Calculated properties

[DFT (r2SCAN)] ScRu4Si3 [I4/mmm]: theoretical density = 8.43 g/cm^3, cohesive energy (E_coh) = 6.17 eV atom⁻¹, D(E_F) = 0.16 per eV per atom
[DFT-PBE] HoCo4B4 [P4_2/nmc]: compression modulus = 234 GPa
[DFT-PBE] TbDyO2Cl2 [Pmma]: V/N = 17.3 A^3/atom
[DFT (r2SCAN)] LaCrIrO6 [P312]: largest atomic magnetic moment = 2.04 Bohr magnetons, volume magnetization μ_0M = 0.00 T, energy advantage of parallel spin alignment over the best alternative arrangement = -271 meV per magnetic atom
[r2SCAN+rVV10] SnBr2 (tin(II) bromide) [Pmn2_1]: V/N = 33.8 A^3/atom
[DFT (r2SCAN)] PbPtBr6 [P4_2/m]: magnetic moment = 0.00 μB per atom
[DFT (r2SCAN)] SrVN2 [P4/nmm]: theoretical density = 4.97 g/cm^3
[r2SCAN+U+rVV10] Mn2Ge5O12 [P-1]: V/N = 10.8 A^3/atom
[the RPA on formation and cohesion (on PBEsol's orbitals)] L12 ZrRh3: RPA cohesive energy = 6.26 eV atom⁻¹
[r2SCAN+U] LiFe3O5 [C2/m]: V/N = 10.3 A^3/atom
[DFT (r2SCAN)] URhIn [P-62m]: V/N = 21.3 A^3/atom
[DFT (r2SCAN)] LaHgF5 [P-6m2]: E_form = -3.13 eV atom⁻¹